DFT results

compound, symmetry, theory, remark, formation energy [eV/atom], observed
BaGa2Se4, Cccm, PET-MAD-S 1.6 (machine-learned potential), -, -1.29, -
Au₃Ag₂In₂, "C2/m, #12", SOGGA, doubtful: it includes the strain energy of another functional's geometry, -0.13, -
RbNa2SbO4, I-42m, r2SCAN+D3(BJ)-ATM, -, -1.77, -
K2HgGeSe4, I-42m, BLYP, doubtful: it includes the strain energy of another functional's geometry, -0.78, -
ordered Sn₀.₇₅Ge₀.₂₅SeS, "P1, #1", r2SCAN+D3(BJ), -, -0.40, -
HfRh₃In₂, "Cmmm, #65", MACE-MPA-0 (machine-learned potential), doubtful: it relaxed to a cell whose proportions differ from the given one's by over 8%, -0.67, -
Pd₂Cu₇Al₃, "Imm2, #44", GGA-PBEsol, -, -0.34, -
TaAl, P63/mmc, TM, doubtful: it includes the strain energy of another functional's geometry, -0.19, TaAl (phase not stated): formation enthalpy -19.2 kcal/mol (298 K)
Mn₃Sn, "P6₃/mmc, #194", r²SCAN, doubtful: it includes the strain energy of another functional's geometry, 0.25, -
MoVSe₄, "Pmma, #51", r²SCAN, doubtful: it includes the strain energy of another functional's geometry, -0.74, -
Na3AuCo4O8, Imm2, r²SCAN, -, -1.37, -
AuCu₄Mg₂Zn₂, "Imm2, #44", optB88-vdW, doubtful: it includes the strain energy of another functional's geometry, -0.15, -
Ti₈MnWCo₂, "C2/m, #12", MACE-MPA-0 (machine-learned potential), -, -0.18, -
Ni10SnSiSe4, Cmmm, rev-vdW-DF2, -, -0.33, -
Ir4Pt2Al3Co3, I4/mmm, r²SCAN, doubtful: it relaxed to a cell whose proportions differ from the given one's by over 8%, -0.49, -
Rh2Ni, P-3m1, MACE-MPA-0 (machine-learned potential), -, 0.04, -
Zr₄Co₃RuSi₄, "P1̄, #2", BEEF-vdW, doubtful: it includes the strain energy of another functional's geometry, -0.81, -
La₃Ag₃Ga₆Al₂In, "F222, #22", optPBE-vdW, -, -0.50, -
ordered K₂SiAs₁.₅P₀.₅, "Cm, #8", vdW-DF3-opt1, -, -0.50, -
MgBeZn2Te4, P3m1, GGA-PBEsol, -, -0.45, -
RuPtNi₂Al₄, "P4mm, #99", r2SCAN+rVV10, -, -0.78, -
Mg₂Cd₂PdPtCu₆, "R3m, #160", r²SCAN, -, -0.24, -
Cs₄Pb₃GeSb₄, "Cm, #8", GGA-PBEsol, -, -0.29, -
TiTa₂Nb₂, "C2/m, #12", SG4, doubtful: it includes the strain energy of another functional's geometry, 0.02, -